| Compound | Space group | Theory | Remark | NbO2–NbS2 mixing energy (R3m endmembers as reference) [meV atom⁻¹] |
|---|---|---|---|---|
| Nb2S3O | Pm | DFT (r2SCAN) | doubtful: it includes the strain energy of another functional's geometry | -3.428 |